{"formula": "cubic indium(III) phosphide", "sg": "F-43m", "case": "defect pair of Sn incorporated on the In sublattice and O incorporated on the P sublattice, charge 0, atom: In with 1 O at 2.17 Å and 3 P at 2.55 to 2.59 Å, 2.2 Å from the defect", "xc": "r2SCAN", "net Bader charge on In in the ground state [e]": 1.01, "change in In Bader charge relative to the perfect crystal [e]": 0.19}